Calculated properties

At the DFT (PBEsol) level, the AlCr2Mn3(110) surface (P4/mmm, no. 123) (d_slab = 7.9 Å) (remark: doubtful) shows a surface energy of 3.05 J/m^2.
According to HSE06 hybrid DFT, the AuHf2Ta(110) surface (P4/mmm, no. 123) (d_slab = 7.1 Å) (remark: doubtful: it includes the strain energy of another functional's geometry) has a surface energy of 1.96 J/m^2.